Task: estimate the DFT-PBE result for Ta7WCN5 (Amm2).
Answer: DOS within ~0.4 eV of E<sub>F</sub> 0.370 states/eV per atom

Task: estimate the PBE+D3(BJ) result for AlS (P63mc) (on the lattice of GaS).
Answer: directional harmonic mean hole mass ⟨1/m<sub>h</sub>*⟩⁻¹ 0.563 m0